Computed values

1. amorphous InGaZnO4, In atom (bonded to 5 O; 3.48 Å from the defect) at an O vacancy (charge +2; the missing O was bonded to 1 In, 2 Ga and 1 Zn; nearest metals Ga at 2.2 Å, Ga at 2.2 Å, In at 2.3 Å, Zn at 2.7 Å and In at 3.3 Å): r²SCAN (remark: such values missed their lab check, which had only other elements; a learned potential made the glass) indium-115 quadrupolar coupling C_Q -262 MHz, quadrupole asymmetry parameter η 0.38
2. alpha-quartz SiO2 (P3221), Ge on Si's site next to interstitial H, charge +1, atom: Ge with 4 O at 1.70 to 1.89 Å, part of the defect: PBEsol ΔSCF on r2SCAN geometries (remark: such values missed their lab check) Ge 2p core-level binding energy shift relative to substitutional Ge on the Si site in charge state 0 1.61 eV